When tetragonal Ni6FeMn (P4/mmm) is calculated with DFT (PBEsol), the bulk modulus K is 212 GPa. We ran optB88-vdW on cubic Sn4Au3AgSb4 (P-43m) and found that its bulk modulus K is 64 GPa. We ran MACE-MPA-0 (machine-learned potential) on Zr5SeS3 (Cm) and found that its bulk modulus K is 81 GPa. We ran Stillinger-Weber (force field) on HgZn2Te3 (P3m1) and found that its bulk modulus K is 49 GPa. We ran GFN1-xTB (tight binding) on Ga3AlP3As (Pm) and found that its bulk modulus K is 67 GPa. When monoclinic VTiMnS4 (Cm) is calculated with PET-OMat-S (machine-learned potential), the bulk modulus K is 45 GPa. When Cd2HgZn2S5 (Cm) is calculated with Stillinger-Weber (force field), the bulk modulus K is 73 GPa. We ran PET-MAD-S 1.6 (machine-learned potential) on orthorhombic Al2ScTe4 (Imma) and found that its bulk modulus K is 48 GPa. When rhombohedral BiSn3Au3 (R-3) is calculated with DFT (PBEsol), the bulk modulus K is 69 GPa. We ran SevenNet-l3i5 (machine-learned potential) on cubic Np4S3O (Pm-3m) and found that its bulk modulus K is 95 GPa. We ran DFT (PBEsol) on trigonal AgPt2Te3 (P-3m1) and found that its bulk modulus K is 64 GPa. When trigonal CaBaAsP (P3m1) is calculated with DFT (r2SCAN), the bulk modulus K is 44 GPa. When rhombohedral ScAsO3 (R3m) is calculated with hybrid DFT (HSE06), the bulk modulus K is 93 GPa. When rhombohedral Ag3Pt2 (R-3m) is calculated with PET-MAD-S 1.6 (machine-learned potential), the bulk modulus K is 142 GPa. When orthorhombic NiCo7Ti (Imm2) is calculated with EAM (force field), the bulk modulus K is 165 GPa. We ran DFT (LDA) on Cd2Sn2PSb3 (C2) and found that its bulk modulus K is 50 GPa. We ran PET-OMat-S (machine-learned potential) on Cd2HgZn3Se6 (P3m1) and found that its bulk modulus K is 48 GPa. We ran PET-OMAD-S (machine-learned potential) on monoclinic BiAuCaSe3 (P21/m) and found that its bulk modulus K is 45 GPa. We ran r²SCAN+D3(BJ) on rhombohedral W2S3Se (R3m) and found that its bulk modulus K is 60 GPa. We ran DFT (r2SCAN) on monoclinic Pb5Sc4Ge3 (Cm) and found that its bulk modulus K is 65 GPa. We ran MACE-MPA-0 (machine-learned potential) on Pb6STe2Se3 (C2/m) and found that its bulk modulus K is 42 GPa. We ran SevenNet-l3i5 (machine-learned potential) on Au2GeBi2 (P-1) and found that its bulk modulus K is 55 GPa. When monoclinic In2Ag6Au (C2/m) is calculated with DFT (r2SCAN), the bulk modulus K is 97 GPa. When hexagonal MnNbAs (P-62m) is calculated with DFT (r2SCAN) (remark: not the ground state; doubtful), the bulk modulus K is 136 GPa.